bare Ru(0001), reaction [C2H3O2]* + Ru(dmbd)(CO)3 → [C2H3O2]Ru(dmbd)(CO)2* + CO (Ru(dmbd)(CO)3 = tricarbonyl(2,3-dimethylbutadiene)ruthenium) at a full inhibitor layer of acetic acid (bound by AcOH → C2H3O2* + ½ H2; 7.6 per nm²), less one molecule per cell,, 1.57 nm² cell; r2SCAN+rVV10 (remark: not checked against measurements); ΔE_rxn (separated reactants → separated products) 1.43 eV
Mo(110) with 0.9 Cl/nm² on the terrace, etch step *MoCl + *Cl → MoCl2(g) (the Mo is an adatom, and takes Cl from the terrace), 1.12 nm² cell; r2SCAN+rVV10 (remark: not checked against measurements; the initial surface has a lower form; the open-shell product is less sure); reaction energy to the separated products 5.59 eV